First-principles data

CaPd<sub>4</sub>P<sub>2</sub> (#136) by MACE-MPA-0 (machine-learned potential) => heat of formation -0.74 eV per atom
(100) TiSiC<sub>2</sub> surface (#115), d<sub>slab</sub> = 14.3 Å by PBEsol => surface formation energy 2.08 J m⁻²
Pd2Au7 (P-31m), In substituting for Au (next to 6 Au and 6 Pd), 1 in 21 by r2SCAN (remark: doubtful) => DOS near E<sub>F</sub> (about ±0.4 eV) 0.312 states/eV per atom
BaPtGaSn<sub>2</sub> (#107), Eu on the Ba site (Eu<sub>Ba</sub>), 1 out of 5 by PBEsol => DOS near E<sub>F</sub> (about ±0.4 eV) 0.580 states/eV per atom, spin polarization ratio near the Fermi energy 40.00 %, total spin moment per cell 6.814 μB, largest atomic spin magnetic moment 6.831 μB
SrAu<sub>2</sub>Zn<sub>2</sub> (#67) by WC => DOS near E<sub>F</sub> (about ±0.4 eV) 0.415 states/eV per atom
(11-20) YAuSi surface (#187), d<sub>slab</sub> = 4.3 Å by r2SCAN => DOS near E<sub>F</sub> (about ±0.2 eV) 0.840 states/eV per atom
CsRb<sub>2</sub>Ag<sub>3</sub>As<sub>2</sub> (#166) by r2SCAN => elastic stiffness c44 13.44 GPa, Poisson's ratio (Voigt–Reuss–Hill average) 0.295, aggregate compressional wave velocity V<sub>P</sub> 2.710 km/s, transverse sound velocity v<sub>t</sub> of the polycrystalline aggregate 1.460 km/s, θ<sub>D</sub> from elastic constants 154.7 K
BaPd<sub>3</sub>Ga<sub>2</sub> (#191), Cd on the Ga site (Cd<sub>Ga</sub>), 1 out of 12 by r2SCAN+SOC (remark: doubtful: it includes the strain energy of another functional's geometry) => ΔE<sub>sub</sub> 0.64 eV
Li<sub>3</sub>AlGa<sub>2</sub>S<sub>6</sub> (#8) by PBEsol => avg. distance from Al to its 6 NNs 2.428 angstrom, avg. distance from Ga to its 6 NNs 2.472 angstrom
(001) CsAuTeSe<sub>2</sub> surface (#15), d<sub>slab</sub> = 14.5 Å by HSE06 => surface formation energy 0.06 J m⁻²
MnNi<sub>4</sub>Si<sub>4</sub>Ge<sub>2</sub> (#5) by r2SCAN => DOS near E<sub>F</sub> (about ±0.4 eV) 0.351 states/eV per atom, spin polarization ratio near the Fermi energy -10.67 %, largest atomic spin magnetic moment 4.089 μB, mixing energy relative to MnNi<sub>4</sub>Ge<sub>6</sub> and MnNi<sub>4</sub>Si<sub>6</sub> in the I-42m structure 5.162 meV atom⁻¹
SnGe<sub>2</sub> (#8), As on the Ge site (As<sub>Ge</sub>) (site 6 of 8), 1 out of 24 by r2SCAN => DOS near E<sub>F</sub> (about ±0.4 eV) 0.158 states/eV per atom
Cu<sub>2</sub>Mo<sub>2</sub>O<sub>7</sub> (#2) by r2SCAN+rVV10 (remark: doubtful: it includes the strain energy of another functional's geometry) => heat of formation -1.67 eV per atom
SrTa4O11 (P6322), Mo substituting for Ta (site 2 of 2), 1 in 8 by PBEsol => ΔE<sub>sub</sub> 3.82 eV
W<sub>2</sub>MoGe<sub>2</sub>Si<sub>4</sub> (#107), neutral W on the Mo site (W<sub>Mo</sub>), supercell of 36 atoms by HSE06 => DOS near E<sub>F</sub> (about ±0.4 eV) 0.087 states/eV per atom
rock-salt ScS, Li on the Sc site (Li<sub>Sc</sub>), x_Li = 12.5% by r2SCAN => unit cell dimension a 5.209 angstrom, average of the 6 shortest interatomic distances from the doping site 2.588 angstrom, relative change in mean atomic volume -0.474 %